PBEsol predicts that CGeSi$_{3}$ (Imm2) has a volume of 15.9 Å³ per atom.
r2SCAN predicts that a substitutional lithium impurity at the copper site (site 1 of 2) in kesterite-type Cu$_{2}$ZnSnSe$_{4}$ (1 out of 8) has a substitution energy of -1.85 eV.
LDA gives Sc$_{4}$InBiN$_{2}$ (P$\bar{6}$m2) a density of states within about 0.4 eV of the Fermi level of 0.497 states/eV per atom.
r2SCAN predicts that a neutral palladium antisite on the antimony site (site 2 of 3) in Sr$_{2}$CaPd$_{3}$Sb$_{4}$ (P$\bar{4}$m2) (30-atom simulation cell) has a density of states within about 0.4 eV of the Fermi level of 0.425 states/eV per atom.
r2SCAN predicts that Au$_{6}$In$_{3}$Sb$_{2}$ (P2$_{1}$/c) has a volume of 22.3 Å³ per atom.
r2SCAN+D3(BJ) predicts that a substitutional silver impurity at the vanadium site in 1T-VS$_{2}$ (1 out of 9) has a density of states within about 0.4 eV of the Fermi level of 0.523 states/eV per atom, a spin polarisation near the Fermi level of 54.53 %, a net spin moment of the cell of 7.021 μB and a largest spin moment on one atom of 1.141 μB.
r2SCAN gives a substitutional antimony impurity at the bismuth site in Ga$_{4}$As$_{3}$Bi (P$\bar{4}$3m) (1 out of 4) a calculated gap between filled and empty levels of 0.057 eV.
LDA gives a Co$_{3}$AlSi$_{5}$(110) slab (C2/c) (9.7 Å thick) a density of states within about 0.2 eV of the Fermi level of 0.603 states/eV per atom.
r2SCAN gives a Pt$_{2}$Ni$_{5}$(001) slab (C2/m) (5.7 Å thick) a work function of 4.31 eV.
r2SCAN+rVV10 predicts that a substitutional iron impurity at the manganese site in stannite-type CuMn$_{2}$InSe$_{4}$ (I$\bar{4}$2m) (1 out of 8) has a net spin moment of the cell of 1 μB and a largest spin moment on one atom of 4.328 μB.
r2SCAN+SOC predicts that LaSnSe (I4/mmm) has a density of states within about 0.2 eV of the Fermi level of 0.422 states/eV per atom.
mBEEF predicts that a Sc$_{8}$C$_{2}$N$_{3}$(110) slab (C2/m) (16.6 Å thick) has a density of states within about 0.2 eV of the Fermi level of 0.617 states/eV per atom.
r2SCAN+D3(BJ)-ATM predicts that a 2D slab of HfZrVS$_{6}$ (Cm) (1-layer) has a magnetic moment of 0.11 μB per atom.
r2SCAN gives a neutral Zr-on-Pd antisite (site 2 of 5) in ZrPd14In (P4/mmm) (32-atom cell) a mean outward shift of the defect site's first shell of neighbours of -0.008 Å and a largest shift of a host atom of 0.012 Å.
HSE06 gives a BaScSn(100) slab (P4/nmm) (12.4 Å thick) (remark: doubtful: it includes the strain energy of another functional's geometry) a surface energy of 0.78 J/m².
PBEsol gives a substitutional silicon impurity at the gallium site (next to 4 P) in Ga$_{8}$P$_{3}$As$_{3}$Sb$_{2}$ (Amm2) (1 out of 16) a lattice constant a of 4.046 Å, a lattice constant b of 8.112 Å, a lattice constant c of 22.30 Å, a mean distance from the doped site to its 4 nearest neighbours of 2.310 Å and a change in volume per atom of -0.463 %.